wurtzite aluminum nitride (space group P63mc, #186), Gd_Al, isotropic average, with 1e20 neutral defects per cm³
functional: PBEsol (partly with r2SCAN force constants) + T-matrix and Boltzmann transport
remark: the same calculation in r2SCAN missed its lab check
LTC at 300 K with a 20 nm boundary MFP: 27.8 W m⁻¹ K⁻¹
LTC at 300 K with a 100 nm boundary MFP: 55.2 W m⁻¹ K⁻¹
LTC at 300 K with a 1000 nm boundary MFP: 78.8 W m⁻¹ K⁻¹

ZnInGaO4 (space group R3m), Au on Ga's site, ordered model, neutral, 1e20 defects/cm³, averaged over directions
functional: HSE06 (partly with r2SCAN force constants) + T-matrix and Boltzmann transport
remark: the same calculation in r2SCAN missed its lab check; the real, disordered material conducts heat much less well
lattice thermal conductivity κL at 300 K in the mass-only approximation for defect scattering: 21.2 W m⁻¹ K⁻¹
phonon thermal conductivity at 300 K with defect-induced force-constant changes but no mass difference: 21.6 W m⁻¹ K⁻¹

zincite (zinc oxide), Na_Zn, defects of charge -1 at 1×10²⁰ cm⁻³, no scattering by free electrons or holes, mean over crystal directions
functional: PBEsol (partly with r2SCAN force constants) + T-matrix and Boltzmann transport
remark: the same calculation in r2SCAN missed its lab check on dopants that give free carriers; the defect's scattering is probably a little low
LTC at 300 K with a 20 nm boundary MFP: 9.42 W m⁻¹ K⁻¹
LTC at 300 K with a 100 nm boundary MFP: 17.8 W m⁻¹ K⁻¹
LTC at 300 K with a 1000 nm boundary MFP: 28.7 W m⁻¹ K⁻¹

4H-SiC (space group P63mc), Mo on Si's site, 4H polytype, quasi-cubic (k) Si site, charge +2, no free-carrier scattering, averaged over directions
functional: r2SCAN + T-matrix and Boltzmann transport
remark: this method missed its lab check on dopants that give free carriers; the defect's scattering is probably a little low; rough, as it's largely extrapolated to long waves
κ_lat(300 K) at a defect concentration of 1×10²¹ cm⁻³: 62.2 W m⁻¹ K⁻¹

rutile SnO2 (space group P42/mnm), Ga on Sn's site, charge -1, no free-carrier scattering, 1e20 defects/cm³, averaged over directions
functional: r2SCAN + T-matrix and Boltzmann transport
remark: this method missed its lab check on dopants that give free carriers; the defect's scattering is probably a little low
LTC at 300 K with a 20 nm boundary MFP: 11.5 W m⁻¹ K⁻¹
LTC at 300 K with a 100 nm boundary MFP: 22.0 W m⁻¹ K⁻¹
LTC at 300 K with a 1000 nm boundary MFP: 34.6 W m⁻¹ K⁻¹

m-hafnium oxide, As_Hf, charge state -1, free-carrier scattering neglected, directionally averaged
functional: HSE06 (partly with r2SCAN force constants) + T-matrix and Boltzmann transport
remark: the same calculation in r2SCAN missed its lab check on dopants that give free carriers; the defect's scattering is probably a little low; the host's anharmonic force constants fit less well than usual
κL at 300 K with 1 × 10¹⁷ defects/cm³: 13.1 W m⁻¹ K⁻¹
phonon heat conductivity for 1 × 10¹⁸ defects per cubic centimetre at 300 K: 13.0 W m⁻¹ K⁻¹
κ_lat(300 K) at a defect concentration of 1×10¹⁹ cm⁻³: 12.9 W m⁻¹ K⁻¹
lattice thermal conductivity (LTC) with 1 × 10^20 defects/cm^3 at T = 300 K: 11.7 W m⁻¹ K⁻¹
κ_lat(300 K) at a defect concentration of 1×10²¹ cm⁻³: 7.39 W m⁻¹ K⁻¹

corundum (alumina), As_O, q = +5, As relaxed off-site to a vacancy–interstitial-like geometry, no electron–phonon scattering, defect density 1e20 cm⁻³
functional: HSE06 (partly with r2SCAN force constants) + T-matrix and Boltzmann transport
remark: the same calculation in r2SCAN missed its lab check on dopants that give free carriers; the defect's scattering is probably a little low; rough, as an atom is too loosely held to be harmonic
κL (⊥ c, 300 K): 19.5 W m⁻¹ K⁻¹
phonon thermal conductivity parallel to the c-axis at T = 300 K: 18.9 W m⁻¹ K⁻¹

zinc-blende gallium arsenide, Si_Ga, charge state +1, free-carrier scattering neglected
functional: r2SCAN + T-matrix and Boltzmann transport
remark: this method missed its lab check on dopants that give free carriers; the defect's scattering is probably a little low
κL at 300 K with 1 × 10¹⁷ defects/cm³: 42.6 W m⁻¹ K⁻¹
phonon heat conductivity for 1 × 10¹⁸ defects per cubic centimetre at 300 K: 42.4 W m⁻¹ K⁻¹
κ_lat(300 K) at a defect concentration of 1×10¹⁹ cm⁻³: 41.3 W m⁻¹ K⁻¹
lattice thermal conductivity (LTC) with 1 × 10^20 defects/cm^3 at T = 300 K: 34.8 W m⁻¹ K⁻¹
κ_lat(300 K) at a defect concentration of 1×10²¹ cm⁻³: 20.5 W m⁻¹ K⁻¹

beta-gallium oxide, Ca_Ga, octahedral Ga site, -1 charge state, free-carrier scattering neglected, defect concentration 1×10²⁰ cm⁻³, directionally averaged
functional: r2SCAN + T-matrix and Boltzmann transport
remark: this method missed its lab check on dopants that give free carriers; the defect's scattering is probably a little low
phonon thermal conductivity at 300 K with defect-induced force-constant changes but no mass difference: 16.2 W m⁻¹ K⁻¹

AlSb (space group F-43m), As on Al's site, neutral, 1e20 defects/cm³
functional: PBEsol (partly with r2SCAN force constants) + T-matrix and Boltzmann transport
remark: the same calculation in r2SCAN missed its lab check; from a small supercell, whose images affect the defect strongly
lattice thermal conductivity κL at 300 K in the mass-only approximation for defect scattering: 33.8 W m⁻¹ K⁻¹
phonon thermal conductivity at 300 K with defect-induced force-constant changes but no mass difference: 17.9 W m⁻¹ K⁻¹

wurtzite gallium nitride (space group P63mc, #186), Hg_Ga, defects of charge -1 at 1×10²⁰ cm⁻³, no scattering by free electrons or holes, mean over crystal directions
functional: r2SCAN + T-matrix and Boltzmann transport
remark: this method missed its lab check on dopants that give free carriers; the defect's scattering is probably a little low
LTC at 300 K with a 20 nm boundary MFP: 16.7 W m⁻¹ K⁻¹
LTC at 300 K with a 100 nm boundary MFP: 36.3 W m⁻¹ K⁻¹
LTC at 300 K with a 1000 nm boundary MFP: 60.0 W m⁻¹ K⁻¹

c-BN, Zn on the B site, q = -1, defect density 1×10²⁰ cm⁻³, without phonon-carrier scattering
functional: HSE06 (partly with r2SCAN force constants) + T-matrix and Boltzmann transport
remark: the same calculation in r2SCAN missed its lab check on dopants that give free carriers; the defect's scattering is probably a little low
phonon thermal conductivity at 300 K with defect-induced force-constant changes but no mass difference: 545 W m⁻¹ K⁻¹